According to DD-PBE0 on HSE06 geometries, a Mg-for-Si substitution in beta-Si3N4 [P63/m, No. 176] (charge -1, spin 1/2, about Cs symmetry) has a net spin on all the Mg atoms of 0.00 electrons, a net spin on all the N atoms of 0.99 electrons and a net spin on all the Si atoms of 0.01 electrons.
According to r²SCAN on HSE06 geometries, a vacancy of Mg next to a vacancy of O in MgO [Fm-3m] (charge +1, spin 1/2, about C4v symmetry) has a net spin on all the Mg atoms of -0.02 electrons and a net spin on all the O atoms of 1.02 electrons.
At the r²SCAN on HSE06 geometries level, Mg on Si's site next to a vacancy of O in alpha-quartz SiO2 [P3221] (charge -1, spin 1/2, about C1 symmetry) shows a net spin on all the Mg atoms of 0.08 electrons, a net spin on all the O atoms of 0.25 electrons and a net spin on all the Si atoms of 0.66 electrons.
At the r²SCAN on HSE06 geometries level, a substitutional Mg impurity in Si (charge -1, spin 1/2, about C3v symmetry) shows a net spin on all the Mg atoms of 0.10 electrons and a net spin on all the Si atoms of 0.89 electrons.
At the DD-PBE0 on HSE06 geometries level, a Mg-for-Ti substitution in tetragonal SrTiO3 (charge -1, spin 1/2, about C1 symmetry) (remark: this charge is never the stable one; some of the distortion may be the host's own) shows a net spin on all the Mg atoms of 0.00 electrons, a net spin on all the O atoms of 1.06 electrons, a net spin on all the Sr atoms of -0.01 electrons and a net spin on all the Ti atoms of -0.06 electrons.